| Formula | Space group | Theory | Remark | Energy of mixing from Cu2CdSiS2Te2 and Ag2CdSiS2Te2 in the Fmm2 structure [meV/atom] |
|---|---|---|---|---|
| CuAg3Cd2Si2S4Te4 | C2 | WC | doubtful: it includes the strain energy of another functional's geometry | 3.673 |